Simulation summary

Ba2OSe in Pmn21, Co_Ba center, site 2a at 0 0.07 0 by r²SCAN+rVV10 with HSE06 band edges (remark: further charges may be stable) => no. of unpaired e⁻ (charge +2) 1, no. of unpaired e⁻ (charge +1) 4, no. of unpaired e⁻ (charge 0) 3, no. of unpaired e⁻ (charge -1) 2
chalcopyrite CuInTe2, Sn_In center by r²SCAN+rVV10 with HSE06 band edges => no. of unpaired e⁻ (charge +1) 0.00, no. of unpaired e⁻ (charge 0) 1, no. of unpaired e⁻ (charge -1) 0.00
double perovskite Ba2DySbO6, W_Sb center by r²SCAN with HSE06 band edges (remark: further charges may be stable) => no. of unpaired e⁻ (charge +1) 0.00, no. of unpaired e⁻ (charge 0) 1, no. of unpaired e⁻ (charge -1) 2
MgCdTe2 in Cm, In on Cd's site, site 2a at 0.75 0 0.25 by r²SCAN+rVV10 with HSE06 band edges => no. of unpaired e⁻ (charge +1) 0.00, no. of unpaired e⁻ (charge 0) 1, no. of unpaired e⁻ (charge -1) 0.00
4H-SnS2 in P63mc, Sb_Sn center by r²SCAN+rVV10 with HSE06 band edges => no. of unpaired e⁻ (charge +1) 0.00, no. of unpaired e⁻ (charge 0) 1, no. of unpaired e⁻ (charge -1) 0.00
NbS4 in C2/c, F_S center, site 8f at 0.23 0.31 0.76 by r²SCAN+rVV10 with HSE06 band edges (remark: further charges may be stable) => no. of unpaired e⁻ (charge 0) 1, no. of unpaired e⁻ (charge -1) 0.00
RbIn5S8 in C2/m, Mn_In center, site 4i at 0.15 0 0.42 by r²SCAN with HSE06 band edges => no. of unpaired e⁻ (charge +3) 3, no. of unpaired e⁻ (charge +1) 3, no. of unpaired e⁻ (charge 0) 4, no. of unpaired e⁻ (charge -1) 5
BaSiO3 in R-3m, interstitial Si by r²SCAN with HSE06 band edges (remark: further charges may be stable) => no. of unpaired e⁻ (charge +4) 0.00, no. of unpaired e⁻ (charge +2) 0.00, no. of unpaired e⁻ (charge +1) 1, no. of unpaired e⁻ (charge 0) 0.00
CsCa(N3)3·H2O in P-1, H vacancy, site 2i at 0.03 0.54 0.31 by r²SCAN with HSE06 band edges (remark: further charges may be stable) => no. of unpaired e⁻ (charge 0) 1, no. of unpaired e⁻ (charge -1) 0.00
Ba4Ga2O7 in P21/c, N on O's site, site 2a at 0 0 0 by r²SCAN with HSE06 band edges => no. of unpaired e⁻ (charge +3) 2, no. of unpaired e⁻ (charge +2) 1, no. of unpaired e⁻ (charge +1) 0.00, no. of unpaired e⁻ (charge 0) 1, no. of unpaired e⁻ (charge -1) 0.00
BaCaZnP2 in Cmc21, C on P's site, site 4a at 0 0.16 0.55 by r²SCAN+rVV10 with HSE06 band edges => no. of unpaired e⁻ (charge 0) 1, no. of unpaired e⁻ (charge -1) 0.00
kappa-Al2O3, v_O center, site 4a at 0.02 0.17 0.14 by r²SCAN with HSE06 band edges => no. of unpaired e⁻ (charge +2) 0.00, no. of unpaired e⁻ (charge +1) 1, no. of unpaired e⁻ (charge 0) 0.00, no. of unpaired e⁻ (charge -1) 1
Be2Si2As3P in C2, v_P center by r²SCAN with HSE06 band edges => no. of unpaired e⁻ (charge +1) 0.00, no. of unpaired e⁻ (charge 0) 1, no. of unpaired e⁻ (charge -1) 0.00
cuspidine (Ca4Si2O7F2), v_Ca center, site 4e at 0.33 0.14 0.92 by r²SCAN with HSE06 band edges (remark: further charges may be stable) => no. of unpaired e⁻ (charge -1) 1, no. of unpaired e⁻ (charge -2) 0.00
AgHg2AlTe4 in I-42m, v_Al center by r²SCAN+rVV10 with HSE06 band edges => no. of unpaired e⁻ (charge +1) 0.00, no. of unpaired e⁻ (charge 0) 1, no. of unpaired e⁻ (charge -1) 0.00, no. of unpaired e⁻ (charge -2) 1, no. of unpaired e⁻ (charge -3) 0.00
GaTeCl in Pnnm, Mg_Ga center by r²SCAN+rVV10 with HSE06 band edges (remark: further charges may be stable) => no. of unpaired e⁻ (charge 0) 1, no. of unpaired e⁻ (charge -1) 0.00